DFT results

| Compound | Space group | Case | Theory | Remark | Result |
|---|---|---|---|---|---|
| SnSi2 (tin silicide) | #119 | - | PET-OMat-S (machine-learned potential) | - | volume 25.1 Å³/atom |
| InAlP2 (indium aluminum phosphide) | #115 | (1 0 0) surface, 10.0 Å thick | LDA | - | ionization energy 5.45 eV |
| In2AlAs3 (indium aluminum arsenide) | #156 | - | r²SCAN | - | lattice constant a 4.216 Å; lattice constant c 20.69 Å |
| Zn2SSe | P3m1 | (11-20) surface, 5.8 Å film | LDA | - | mean distance to the nearest neighbour 2.284 Å; distance between the film's outermost nuclei 4.306 Å; shortest distance between two atoms 2.212 Å |
| TaMo4 intermetallic | #166 | - | PBEsol | - | lattice constant a 4.467 Å; lattice constant c 13.66 Å; density 11.92 g/cm³; mean distance to the nearest neighbour 2.713 Å; shortest distance between two atoms 2.693 Å |
| NiSi2 | Fm-3m | - | PET-OMat-S (machine-learned potential) | - | bulk modulus 142 GPa |
| NbMoS2Se2 | #156 | neutral S-on-Mo antisite, periodic cell with 24 atoms | PBE+D3(BJ) | doubtful | density of states within about 0.4 eV of the Fermi level 0.572 states/eV per atom |
| WMo intermetallic | #47 | (0 0 1) surface, 15.6 Å thick | PBE | - | work function 4.63 eV |
| PbSb2O6-type calcium metaantimonate | #162 | (11-20) surface, 7.9 Å thick | PBE+D4 | - | electron affinity 5.49 eV |
| 3C-silicon carbide | #216 | neutral Si vacancy, periodic cell with 54 atoms | PBEsol | - | mean outward shift of the defect site's first shell of neighbours 0.176 Å; largest shift of a host atom 0.176 Å |
| GeSi4 | C2/m | - | PBEsol | - | energy of formation 0.01 eV/atom |
| ZrMoS4 (zirconium molybdenum sulfide) | #187 | neutral Zr-on-Mo antisite, periodic cell with 24 atoms | LDA | doubtful: the average over energy may be far from the value at the Fermi level itself, and can even change the other way | density of states within about 0.4 eV of the Fermi level 0.414 states/eV per atom |
| C15 ZrZn2 | Fd-3m | neutral Zn vacancy, 24-atom cell | PBE | doubtful | density of states within about 0.4 eV of the Fermi level 1.020 states/eV per atom |
| Ti4MoN5 (titanium molybdenum nitride) | #12 | S incorporated on the N sublattice (next to 2 Mo and 4 Ti), site fraction 1/15 | PBEsol | - | density of states within about 0.4 eV of the Fermi level 0.417 states/eV per atom |
| dicopper antimonide | #129 | (0 0 1) surface, 18.4 Å thick | r²SCAN+SOC | - | work function 4.54 eV |
| WRuP2 (tungsten ruthenium phosphide) | #31 | (0 1 0) surface, 11.6 Å thick | PBEsol | - | mean distance to the nearest neighbour 2.404 Å; distance between the film's outermost nuclei 10.31 Å; shortest distance between two atoms 2.380 Å |